DFT results

Q: What does SevenNet-l3i5 (machine-learned potential) give for NbO<sub>4</sub>Ta in P2<sub>1</sub>/c, no. 14?
A: The softest optical mode frequency at q = 0 (negative if unstable) is -128.4 cm⁻¹.